Simulation summary

When wurtzite GaN with Fe on 4.17% of the cation sites (stress-free, one quasi-random Ga46Fe2N48 cell, uniform polarization reversal through the layered hexagonal structure) is calculated with r²SCAN+rVV10 (remark: not checked against measurements), the ΔEsw (switching barrier) is 470.4 meV per formula unit and the energy difference between the reversed and initial states at fixed dopant positions is 0.0 meV per formula unit.

When the (110) facet of RuAl, Al/Ru-terminated, with adsorbed Al(CH3) (in-plane cell area 1.01 nm²) is calculated with RPBE//rev-vdW-DF2 (remark: not checked against measurements; a forced packing, past saturation), the E_form per adsorbate (mean, 10.9 nm⁻², reference states Al(s), CH4(g), H2(g)) is 0.14 eV and the E_form per adsorbate (mean, 11.8 nm⁻², reference states Al(s), CH4(g), H2(g)) is 0.46 eV.